Computed values

BaCaZnIn (F-43m)
functional: PET-OMat-S (machine-learned potential)
shear modulus (Hill average): 13.50 GPa
Young's modulus (Hill average): 34.71 GPa
elastic constant C11: 39.81 GPa
elastic constant C12: 20.58 GPa
elastic constant C44: 16.95 GPa
Poisson's ratio (Hill average): 0.286

tetragonal CdIn₂S₄ (I4̄), on the lattice of CdGa2S4
functional: DFT (PBEsol)
mean distance to the nearest neighbour: 2.441 Å
mean distance from the In site to its 4 nearest neighbours: 2.439 Å

tetragonal Bi₃S₃O₂ (I4/mmm), -3% uniaxial strain along [100]
functional: DFT (LDA)
calculated band gap: 0.00 eV

monoclinic CsI₂ (C2/m)
functional: hybrid DFT (HSE06)
remark: without LO-TO splitting
highest zone-center phonon frequency: 170 cm⁻¹